DFT results

When CoNiGeSi3 (R3m) (uniaxial strain ε = +1.6% along [0001]) is calculated with PBEsol (remark: without LO-TO splitting), the maximum zone-center phonon frequency (no LO-TO splitting) is 360 1/cm.
We ran HSE06+D3(BJ) on Sr2GeI6 (R-3m) and found that its B0 is 16 GPa.
When Zr2P2O (C2/m) (under biaxial strain of -2% in the (100) plane) is calculated with r2SCAN, the a is 11.63 Å, the unit cell dimension b is 5.131 Å, the c-axis lattice parameter is 6.967 Å, the crystallographic density Dx is 4.697 g/cm3, the mean distance to the closest neighbouring atom is 2.263 Å and the minimum first-shell distance around O is 2.042 Å.
We ran WC on Fe2B (C2/m) (remark: doubtful: it includes the strain energy of another functional's geometry) and found that its heat of formation is -0.3 eV per atom. Experiment gives Fe2B (I4/mcm) a formation enthalpy of -71.13 kJ/mol (298 K).
We ran SevenNet-0 (machine-learned potential) on PtCu2In (I-4m2) and found that its heat of formation is -0.2 eV per atom.
We ran HISS on Sr2TiZrO6 (C2/m) and found that its me* is 0.67 m_e.
When ScTiCu4SiAl (P4/mmm) is calculated with PET-OMAD-S (machine-learned potential), the frequency of the lowest Γ-point optical mode (negative values denote imaginary frequencies) is 47.13 1/cm.
We ran PBEsol on Cs2Rb2K3NaS4 (Fmm2) and found that its B0 is 17 GPa.
We ran WC on CdSnSeTe (R3m) and found that its volume is 35 A^3/atom.
We ran PBE0-1/3 on In3BSb4 (I-42m) and found that its calculated VBM–CBM gap is 1.6 eV.
We ran RS-DDH on BaWS4 (I41/amd) and found that its calculated VBM–CBM gap is 2.9 eV.
When Zr3TiC (Pm-3m) is calculated with r2SCAN, the calculated VBM–CBM gap is 0.0 eV.
When BaCa2P2 (P-3m1) (uniaxial strain ε = +3% along [11-20]) is calculated with r2SCAN, the a is 4.769 Å, the c-axis lattice parameter is 7.784 Å, the crystallographic density Dx is 2.970 g/cm3, the mean distance to the closest neighbouring atom is 2.973 Å, the minimum first-shell distance around Ba is 3.372 Å and the first-shell Ba bond distance (max.) is 3.467 Å.
When Pb5S2Se3 (I4/mmm) is calculated with WC (remark: doubtful: the gap is so narrow that the bands may be inverted), the directionally averaged hole effective mass (harmonic mean) is 0.114 m_e.
When FePt2Hg (P4/mmm) (keeping the FePt2Zn lattice) is calculated with HSE06, the frequency of the lowest Γ-point optical mode (negative values denote imaginary frequencies) is 90.27 1/cm.
When BeZn4Se3Te2 (Imm2) (uniaxial strain ε = -1% along [010]) is calculated with PBEsol, the elastic strain energy is 0.598 meV/atom and the longitudinal stress in uniaxial tension (+) or compression (−) is -0.824 GPa.
We ran LDA on Ba2AgAs (R-3m) (on the lattice of Ba2AgP) and found that its calculated direct band gap is 0.607 eV.
When Ca6Si2O (Fm-3m) is calculated with r2SCAN, the me* is 0.13 m_e.
We ran sX-LDA on YPd5Sb (P4/mmm) and found that its calculated VBM–CBM gap is 0.0 eV.
When BaMgOPo (P6_3mc) (under biaxial strain of +3% in the (0001) plane) is calculated with LDA, the calculated direct band gap is 1.933 eV.
When Ta2V2WMo (P4mm) is calculated with HSE06, the heat of formation is -0.1 eV per atom.
We ran r²SCAN+rVV10 on Au3Co2NiO6 (C2/m) (remark: not the ground state; doubtful: the cell and its end members may not have kept one structure) and found that its ΔE_mix vs. R-3m AuCoO2 and R-3m AuNiO2 is -5.332 meV/atom.
We ran PBEsol on NaCaLaBr6 (P3) (on the lattice of NaSrLaBr6) (remark: without LO-TO splitting) and found that its maximum zone-center phonon frequency (no LO-TO splitting) is 141 1/cm.
We ran r2SCAN on PtGa (P6_3/mmc) (keeping the PtSn lattice) and found that its calculated VBM–CBM gap is 0.0 eV. Experiment gives unstrained PtGa (B20, P213) a band gap of 0 eV (a metal, no gap).